DFT results

non-crystalline germanium-tellurium-selenium (31 at.% Ge, 17 at.% Te and 52 at.% Se) was studied in r²SCAN+rVV10 (remark: a learned potential made the glass; this method failed its lab check; its conductivities tend to be low), where its Allen–Feldman thermal conductivity κAF at T = 600 K equals 0.141 W/(m·K). Within r²SCAN+rVV10, non-crystalline germanium-tellurium-selenium (23 at.% Ge, 35 at.% Te and 42 at.% Se) (remark: a learned potential made the glass; this method failed its lab check; its conductivities tend to be low) is found to have an Allen–Feldman thermal conductivity κAF at T = 100 K of 0.113 W/(m·K), an Allen–Feldman thermal conductivity κAF at T = 150 K of 0.118 W/(m·K), an Allen–Feldman thermal conductivity κAF at T = 200 K of 0.120 W/(m·K), an Allen–Feldman thermal conductivity κAF at T = 250 K of 0.121 W/(m·K), an Allen–Feldman thermal conductivity κAF at T = 400 K of 0.122 W/(m·K) and an Allen–Feldman thermal conductivity κAF at T = 500 K of 0.123 W/(m·K). Within r²SCAN+rVV10, non-crystalline germanium-tellurium-sulfur (17 at.% Ge, 33 at.% Te and 50 at.% S) (remark: a learned potential made the glass; this method failed its lab check; its conductivities tend to be low) is found to have an Allen–Feldman thermal conductivity κAF at T = 600 K of 0.145 W/(m·K). Within r²SCAN+rVV10, amorphous Sb31Ge23P7Se39 (remark: a learned potential made the glass; this method failed its lab check; its conductivities tend to be low) is found to have an Allen–Feldman thermal conductivity κAF at T = 100 K of 0.160 W/(m·K), an Allen–Feldman thermal conductivity κAF at T = 150 K of 0.169 W/(m·K), an Allen–Feldman thermal conductivity κAF at T = 200 K of 0.173 W/(m·K), an Allen–Feldman thermal conductivity κAF at T = 250 K of 0.175 W/(m·K), an Allen–Feldman thermal conductivity κAF at T = 400 K of 0.177 W/(m·K) and an Allen–Feldman thermal conductivity κAF at T = 500 K of 0.177 W/(m·K). Within r²SCAN+rVV10, non-crystalline germanium-sulfur (44 at.% Ge and 56 at.% S) (remark: a learned potential made the glass; this method failed its lab check; its conductivities tend to be low) is found to have an Allen–Feldman thermal conductivity κAF at T = 100 K of 0.197 W/(m·K), an Allen–Feldman thermal conductivity κAF at T = 150 K of 0.221 W/(m·K), an Allen–Feldman thermal conductivity κAF at T = 200 K of 0.233 W/(m·K), an Allen–Feldman thermal conductivity κAF at T = 250 K of 0.240 W/(m·K), an Allen–Feldman thermal conductivity κAF at T = 400 K of 0.249 W/(m·K) and an Allen–Feldman thermal conductivity κAF at T = 500 K of 0.251 W/(m·K). non-crystalline Si₃₁.₁Mg₁₂.₇O₁₉.₁N₃₇.₁ was studied in r²SCAN+rVV10 (remark: a learned potential made the glass; this method failed its lab check; its conductivities tend to be low), where its Allen–Feldman thermal conductivity κAF at T = 600 K equals 1.58 W/(m·K). non-crystalline silicon-arsenic-antimony-selenium (27 at.% Si, 7 at.% As, 8 at.% Sb and 58 at.% Se) was studied in r²SCAN+rVV10 (remark: a learned potential made the glass; this method failed its lab check; its conductivities tend to be low), where its Allen–Feldman thermal conductivity κAF at T = 600 K equals 0.155 W/(m·K). amorphous C43Si36H21 at 2.476 g/cm³ was studied in r²SCAN+rVV10 (remark: a learned potential made the glass; this method failed its lab check; its conductivities tend to be low), where its Allen–Feldman thermal conductivity κAF at T = 100 K equals 0.458 W/(m·K), its Allen–Feldman thermal conductivity κAF at T = 150 K equals 0.720 W/(m·K), its Allen–Feldman thermal conductivity κAF at T = 200 K equals 0.908 W/(m·K), its Allen–Feldman thermal conductivity κAF at T = 250 K equals 1.04 W/(m·K), its Allen–Feldman thermal conductivity κAF at T = 400 K equals 1.26 W/(m·K) and its Allen–Feldman thermal conductivity κAF at T = 500 K equals 1.33 W/(m·K). non-crystalline La-doped SiO₂ (10 cation % La) was studied in r²SCAN+rVV10 (remark: a learned potential made the glass; the cells have voids; this method failed its lab check; its conductivities tend to be low), where its Allen–Feldman thermal conductivity κAF at T = 100 K equals 0.429 W/(m·K), its Allen–Feldman thermal conductivity κAF at T = 150 K equals 0.590 W/(m·K), its Allen–Feldman thermal conductivity κAF at T = 200 K equals 0.704 W/(m·K), its Allen–Feldman thermal conductivity κAF at T = 250 K equals 0.787 W/(m·K), its Allen–Feldman thermal conductivity κAF at T = 400 K equals 0.937 W/(m·K) and its Allen–Feldman thermal conductivity κAF at T = 500 K equals 0.993 W/(m·K). Within r²SCAN+rVV10, amorphous As40Te34Se26 (remark: a learned potential made the glass; this method failed its lab check; its conductivities tend to be low) is found to have an Allen–Feldman thermal conductivity κAF at T = 100 K of 0.124 W/(m·K), an Allen–Feldman thermal conductivity κAF at T = 150 K of 0.129 W/(m·K), an Allen–Feldman thermal conductivity κAF at T = 200 K of 0.131 W/(m·K), an Allen–Feldman thermal conductivity κAF at T = 250 K of 0.132 W/(m·K), an Allen–Feldman thermal conductivity κAF at T = 400 K of 0.133 W/(m·K) and an Allen–Feldman thermal conductivity κAF at T = 500 K of 0.133 W/(m·K). amorphous Ti62Zr38 oxide was studied in r²SCAN+rVV10 (remark: a learned potential made the glass; this method failed its lab check; its conductivities tend to be low), where its Allen–Feldman thermal conductivity κAF at T = 100 K equals 0.506 W/(m·K), its Allen–Feldman thermal conductivity κAF at T = 150 K equals 0.746 W/(m·K), its Allen–Feldman thermal conductivity κAF at T = 200 K equals 0.921 W/(m·K), its Allen–Feldman thermal conductivity κAF at T = 250 K equals 1.05 W/(m·K), its Allen–Feldman thermal conductivity κAF at T = 400 K equals 1.25 W/(m·K) and its Allen–Feldman thermal conductivity κAF at T = 500 K equals 1.31 W/(m·K). Within r²SCAN+rVV10, non-crystalline Al₁₉.₁Hf₁₆.₇Si₂Zr₂O₄₀.₃N₁₉.₉ (remark: a learned potential made the glass; this method failed its lab check; its conductivities tend to be low) is found to have an Allen–Feldman thermal conductivity κAF at T = 100 K of 0.340 W/(m·K), an Allen–Feldman thermal conductivity κAF at T = 150 K of 0.503 W/(m·K), an Allen–Feldman thermal conductivity κAF at T = 200 K of 0.635 W/(m·K), an Allen–Feldman thermal conductivity κAF at T = 250 K of 0.736 W/(m·K), an Allen–Feldman thermal conductivity κAF at T = 400 K of 0.910 W/(m·K) and an Allen–Feldman thermal conductivity κAF at T = 500 K of 0.967 W/(m·K). non-crystalline Ca-doped SiO₂ (6 cation % Ca) was studied in r²SCAN+rVV10 (remark: a learned potential made the glass; this method failed its lab check; its conductivities tend to be low), where its Allen–Feldman thermal conductivity κAF at T = 100 K equals 0.462 W/(m·K), its Allen–Feldman thermal conductivity κAF at T = 150 K equals 0.643 W/(m·K), its Allen–Feldman thermal conductivity κAF at T = 200 K equals 0.770 W/(m·K), its Allen–Feldman thermal conductivity κAF at T = 250 K equals 0.862 W/(m·K), its Allen–Feldman thermal conductivity κAF at T = 400 K equals 1.03 W/(m·K) and its Allen–Feldman thermal conductivity κAF at T = 500 K equals 1.09 W/(m·K). non-crystalline ZTO (Zn:Sn = 71:29) was studied in r²SCAN+rVV10 (remark: a learned potential made the glass; this method failed its lab check; its conductivities tend to be low), where its Allen–Feldman thermal conductivity κAF at T = 600 K equals 0.914 W/(m·K). non-crystalline ZTO (Zn:Sn = 55:45) was studied in r²SCAN+rVV10 (remark: a learned potential made the glass; this method failed its lab check; its conductivities tend to be low), where its Allen–Feldman thermal conductivity κAF at T = 100 K equals 0.463 W/(m·K), its Allen–Feldman thermal conductivity κAF at T = 150 K equals 0.607 W/(m·K), its Allen–Feldman thermal conductivity κAF at T = 200 K equals 0.704 W/(m·K), its Allen–Feldman thermal conductivity κAF at T = 250 K equals 0.771 W/(m·K), its Allen–Feldman thermal conductivity κAF at T = 400 K equals 0.873 W/(m·K) and its Allen–Feldman thermal conductivity κAF at T = 500 K equals 0.903 W/(m·K). Within r²SCAN+rVV10, non-crystalline arsenic-tellurium-selenium (11 at.% As, 28 at.% Te and 61 at.% Se) (remark: a learned potential made the glass; this method failed its lab check; its conductivities tend to be low) is found to have an Allen–Feldman thermal conductivity κAF at T = 600 K of 0.139 W/(m·K).